First-principles data

| crystal | case | method | remark | distance from the attacked Si to the leaving O [Å] | distance from the attacked Si to the molecule's Cl [Å] | distance from the molecule's Cl to the transferred H [Å] | distance from the leaving O to the transferred H [Å] |
|---|---|---|---|---|---|---|---|
| Si<sub>27</sub>C<sub>18</sub>O<sub>45</sub>H<sub>54</sub> model of porous organosilicate glass (SiCOH) with two methyls for every three silicon atoms | reaction Si-O + HCl → Si-Cl + H-O of one molecule with one Si-O bond, TS, one site selected for a low TS, site geometry: d(Si–O) = 1.64 Å, ∠Si–O–Si = 133°, neighbors: 3 O + 1 C (attacked Si), 2 Si (leaving O) | r2SCAN+rVV10 | the glass is a bond-switching model; a higher saddle may lie on the way | 1.83 | 2.43 | 2.00 | 1.00 |